DFT (r2SCAN) predicts that monoclinic La$_{4}$Ni$_{2}$Sn$_{5}$ in C2/m, no. 12 has an elastic constant C$_{46}$ of 6.1 GPa.
DFT (r2SCAN) predicts that orthorhombic Zr$_{3}$AgC in Cmcm, no. 63 has an elastic constant C$_{44}$ of 58.4 GPa, an elastic constant C$_{55}$ of 74.1 GPa and an elastic constant C$_{66}$ of 35.5 GPa.
DFT (r2SCAN) predicts that rhombohedral BaPdInGa in R3m, no. 160 has an elastic constant C$_{11}$ of 92.6 GPa, an elastic constant C$_{12}$ of 47.0 GPa, an elastic constant C$_{13}$ of 32.1 GPa, an elastic constant C$_{33}$ of 66.4 GPa, an elastic constant C$_{44}$ of 19.4 GPa and an elastic constant C$_{14}$ of -1.4 GPa.
DFT (r2SCAN) predicts that monoclinic Y$_{3}$Pt$_{4}$Ga$_{2}$ in C2/m, no. 12 has an elastic constant C$_{46}$ of -9.1 GPa.
r2SCAN+rVV10 predicts that triclinic C$_{16}$H$_{20}$N$_{4}$O$_{4}$ in P-1, no. 2 has an elastic constant C$_{11}$ of 19.4 GPa, an elastic constant C$_{12}$ of 8.6 GPa, an elastic constant C$_{13}$ of 15.3 GPa, an elastic constant C$_{22}$ of 21.1 GPa, an elastic constant C$_{23}$ of 14.4 GPa and an elastic constant C$_{33}$ of 43.1 GPa.
r2SCAN+U predicts that CoSeO3·2H2O in P21/c has an elastic constant C$_{44}$ of 31.9 GPa, an elastic constant C$_{55}$ of 19.7 GPa, an elastic constant C$_{66}$ of 24.1 GPa, an elastic constant C$_{15}$ of 4.5 GPa, an elastic constant C$_{25}$ of -7.7 GPa and an elastic constant C$_{35}$ of 1.5 GPa.
r2SCAN+rVV10 predicts that rhombohedral AgMgIn$_{4}$Se$_{8}$ in R3m, no. 160 has an elastic constant C$_{11}$ of 79.9 GPa, an elastic constant C$_{12}$ of 58.3 GPa, an elastic constant C$_{13}$ of 51.1 GPa, an elastic constant C$_{33}$ of 75.7 GPa, an elastic constant C$_{44}$ of 8.9 GPa and an elastic constant C$_{14}$ of 3.8 GPa.
r2SCAN+rVV10 gives monoclinic LaBiIn$_{2}$Te$_{4}$ in P2/m, no. 10 an elastic constant C$_{44}$ of 31.2 GPa, an elastic constant C$_{55}$ of 31.3 GPa, an elastic constant C$_{66}$ of 21.1 GPa, an elastic constant C$_{15}$ of -16.0 GPa, an elastic constant C$_{25}$ of 16.2 GPa and an elastic constant C$_{35}$ of 1.1 GPa.
DFT (r2SCAN) gives orthorhombic LaNi$_{2}$PtB in Imma, no. 74 an elastic constant C$_{11}$ of 235 GPa, an elastic constant C$_{12}$ of 89.0 GPa, an elastic constant C$_{13}$ of 118 GPa, an elastic constant C$_{22}$ of 182 GPa, an elastic constant C$_{23}$ of 108 GPa and an elastic constant C$_{33}$ of 217 GPa.
DFT (r2SCAN) predicts that orthorhombic Mg$_{8}$IrSn$_{2}$ in Immm, no. 71 has an elastic constant C$_{44}$ of 26.1 GPa, an elastic constant C$_{55}$ of 14.9 GPa and an elastic constant C$_{66}$ of 50.4 GPa.
DFT (r2SCAN) predicts that rhombohedral Y$_{8}$GeSe$_{3}$S$_{4}$ in R-3m, no. 166 has an elastic constant C$_{11}$ of 151 GPa, an elastic constant C$_{12}$ of 44.9 GPa, an elastic constant C$_{13}$ of 63.0 GPa, an elastic constant C$_{33}$ of 137 GPa, an elastic constant C$_{44}$ of 72.4 GPa and an elastic constant C$_{14}$ of -26.5 GPa.
r2SCAN+rVV10 gives orthorhombic CH$_{3}$KN$_{2}$O in Pbca, no. 61 an elastic constant C$_{11}$ of 34.2 GPa, an elastic constant C$_{12}$ of 17.7 GPa, an elastic constant C$_{13}$ of 23.5 GPa, an elastic constant C$_{22}$ of 33.3 GPa, an elastic constant C$_{23}$ of 18.9 GPa and an elastic constant C$_{33}$ of 43.0 GPa.
r2SCAN+U gives the manganese tungsten oxide MnWO₄ in P2₁/c, #14 an elastic constant C$_{46}$ of -53.5 GPa.
DFT (r2SCAN) gives MgPdZn in Imma an elastic constant C$_{11}$ of 172 GPa, an elastic constant C$_{12}$ of 47.2 GPa, an elastic constant C$_{13}$ of 83.2 GPa, an elastic constant C$_{22}$ of 208 GPa, an elastic constant C$_{23}$ of 79.6 GPa and an elastic constant C$_{33}$ of 162 GPa.
DFT (r2SCAN) predicts that hexagonal AgRhO$_{2}$ in P6$_{3}$/mmc, no. 194 has an elastic constant C$_{11}$ of 233 GPa, an elastic constant C$_{12}$ of 101 GPa, an elastic constant C$_{13}$ of 125 GPa, an elastic constant C$_{33}$ of 343 GPa and an elastic constant C$_{44}$ of 15.2 GPa.
r2SCAN+rVV10 predicts that monoclinic SbTe$_{5}$ in P2/m, no. 10 has an elastic constant C$_{46}$ of 2.2 GPa.
r2SCAN+rVV10 predicts that rhombohedral HgInPSe in R3m, no. 160 has an elastic constant C$_{11}$ of 94.6 GPa, an elastic constant C$_{12}$ of 42.1 GPa, an elastic constant C$_{13}$ of 42.3 GPa, an elastic constant C$_{33}$ of 115 GPa, an elastic constant C$_{44}$ of 19.4 GPa and an elastic constant C$_{14}$ of -8.7 GPa.
DFT (r2SCAN) gives monoclinic Pr$_{2}$Ni$_{5}$B$_{4}$ in C2/m, no. 12 an elastic constant C$_{46}$ of -12.3 GPa.
DFT (r2SCAN) gives Ba3Pd4Sn4 in Immm an elastic constant C$_{44}$ of 26.5 GPa, an elastic constant C$_{55}$ of 9.0 GPa and an elastic constant C$_{66}$ of 18.7 GPa.
DFT (r2SCAN) gives monoclinic Ag$_{3}$SiF$_{7}$ in Cm, no. 8 an elastic constant C$_{11}$ of 43.6 GPa, an elastic constant C$_{12}$ of 30.5 GPa, an elastic constant C$_{13}$ of 47.8 GPa, an elastic constant C$_{22}$ of 64.0 GPa, an elastic constant C$_{23}$ of 50.8 GPa and an elastic constant C$_{33}$ of 77.5 GPa.
DFT (r2SCAN) predicts that orthorhombic Sr$_{2}$FeCuSn$_{4}$ in Amm2, no. 38 has an elastic constant C$_{44}$ of 24.3 GPa, an elastic constant C$_{55}$ of 41.1 GPa and an elastic constant C$_{66}$ of 30.1 GPa.
r2SCAN+rVV10 predicts that rhombohedral La$_{8}$PdAs$_{3}$Te$_{4}$ in R-3m, no. 166 has an elastic constant C$_{11}$ of 105 GPa, an elastic constant C$_{12}$ of 36.7 GPa, an elastic constant C$_{13}$ of 46.5 GPa, an elastic constant C$_{33}$ of 89.5 GPa, an elastic constant C$_{44}$ of 45.0 GPa and an elastic constant C$_{14}$ of -16.8 GPa.
DFT (r2SCAN) predicts that Ba3CaSi2 in Ibam has an elastic constant C$_{11}$ of 28.5 GPa, an elastic constant C$_{12}$ of 18.9 GPa, an elastic constant C$_{13}$ of 6.9 GPa, an elastic constant C$_{22}$ of 49.6 GPa, an elastic constant C$_{23}$ of 20.0 GPa and an elastic constant C$_{33}$ of 42.6 GPa.
DFT (r2SCAN) predicts that triclinic CoFeTi$_{4}$S$_{8}$ in P-1, no. 2 has an elastic constant C$_{45}$ of -12.7 GPa, an elastic constant C$_{46}$ of -2.5 GPa and an elastic constant C$_{56}$ of 0.7 GPa.